Crystal; System; Theory; Remark; Result
interstitial F at the (114)[1-10] symmetric tilt grain boundary in C11b WSi2; 1 solute atom per 0.82 nm²; GGA-PBEsol; "not checked against measurements; on the faces it's nearly two separate defects"; Rice-Wang change in work of separation per solute atom, solute left in its as-cleaved position (negative if embrittling) -3.47 eV
Ag at the coincidence interface of Cu(111) with two sheets of 2H-MoS2; one solute atom per 1.04 nm², matched at 19:12 surface cells, rotated by 6.6°, MoS2 strained by -0.2% and -0.2%; RPBE+D4; "the same calculation in r2SCAN missed its lab check; an idealized interface, with no sites tried inside the MoS2"; Rice-Wang strengthening energy per solute atom (positive = strengthening, negative = embrittling), solute remaining on the Cu surface -0.34 eV